{"formula": "two H trapped at one O vacancy in amorphous In–Ga–Zn–O with an In:Ga:Zn cation ratio of 2:1:2", "xc": "DD-PBE0", "remark": "a learned potential made the glass; not checked against measurements", "standard deviation over vacancy sites of the energy change per H on trapping H from H2 gas, charge 0 for the empty and 0 for the filled vacancy, Fermi level at the conduction band minimum (CBM) [eV]": 0.21, "standard deviation over vacancy sites of the energy change per H on trapping H from H2 gas, charge +2 for the empty and 0 for the filled vacancy, Fermi level at the conduction band minimum (CBM) [eV]": 0.30}
{"formula": "two H trapped at one O vacancy in amorphous In–Ga–Zn–O with an In:Ga:Zn cation ratio of 4:2:3", "xc": "HSE06 (relaxed in HSE06)", "remark": "a learned potential made the glass; not checked against measurements", "standard deviation over vacancy sites of the energy change per H on trapping H from H2 gas, charge 0 for the empty and 0 for the filled vacancy, Fermi level at the conduction band minimum (CBM) [eV]": 0.11, "standard deviation over vacancy sites of the energy change per H on trapping H from H2 gas, charge +2 for the empty and 0 for the filled vacancy, Fermi level at the conduction band minimum (CBM) [eV]": 0.17}
{"formula": "O vacancy occupied by a single H atom in amorphous In-Ga-Zn-O (In:Ga:Zn = 1:3:2)", "xc": "HSE06", "remark": "a learned potential made the glass; not checked against measurements", "standard deviation over vacancy sites of the energy change per H on trapping H from H2 gas, charge 0 for the empty and +1 for the filled vacancy, Fermi level at the conduction band minimum (CBM) [eV]": 0.50, "standard deviation over vacancy sites of the energy change per H on trapping H from H2 gas, charge +2 for the empty and +1 for the filled vacancy, Fermi level at the conduction band minimum (CBM) [eV]": 0.59}
{"formula": "V_O-2H complex in a-InZnO with In:Zn = 1:2", "xc": "r2SCAN", "remark": "a learned potential made the glass; not checked against measurements", "standard deviation over vacancy sites of the energy change per H on trapping H from H2 gas, charge 0 for the empty and 0 for the filled vacancy, Fermi level at the conduction band minimum (CBM) [eV]": 0.05, "standard deviation over vacancy sites of the energy change per H on trapping H from H2 gas, charge +2 for the empty and 0 for the filled vacancy, Fermi level at the conduction band minimum (CBM) [eV]": 0.60}
{"formula": "an O vacancy holding two H in amorphous InGaZnO4 of low density (5.24 g/cm³)", "xc": "HSE06 (relaxed in HSE06)", "remark": "a learned potential made the glass; not checked against measurements", "standard deviation over vacancy sites of the energy change per H on trapping H from H2 gas, charge 0 for the empty and 0 for the filled vacancy, Fermi level at the conduction band minimum (CBM) [eV]": 0.20, "standard deviation over vacancy sites of the energy change per H on trapping H from H2 gas, charge +2 for the empty and 0 for the filled vacancy, Fermi level at the conduction band minimum (CBM) [eV]": 0.27}
{"formula": "V_O+H complex in a-InGaO with In:Ga = 1:1", "xc": "HSE06", "remark": "a learned potential made the glass; not checked against measurements", "standard deviation over vacancy sites of the energy change per H on trapping H from H2 gas, charge 0 for the empty and +1 for the filled vacancy, Fermi level at the conduction band minimum (CBM) [eV]": 0.42, "standard deviation over vacancy sites of the energy change per H on trapping H from H2 gas, charge +2 for the empty and +1 for the filled vacancy, Fermi level at the conduction band minimum (CBM) [eV]": 0.49}
{"formula": "V_O-2H complex in a-InGaO with In:Ga = 3:1", "xc": "HISS", "remark": "a learned potential made the glass; not checked against measurements", "standard deviation over vacancy sites of the energy change per H on trapping H from H2 gas, charge 0 for the empty and 0 for the filled vacancy, Fermi level at the conduction band minimum (CBM) [eV]": 0.15, "standard deviation over vacancy sites of the energy change per H on trapping H from H2 gas, charge +2 for the empty and 0 for the filled vacancy, Fermi level at the conduction band minimum (CBM) [eV]": 0.36}